First-principles data

Task: estimate the r2SCAN meta-GGA result for Ba2HfZrN4 (space group Pmma) (species: H2O).
Answer: −ΔE_rxn for H2O uptake 2.69 eV per molecule and first-step gravimetric H2O capacity 4.5 %

Q: What does r2SCAN+rVV10 give for La4Pd2ThTe8 (space group C2)?
A: The G is 26 GPa and the Young modulus is 68 GPa.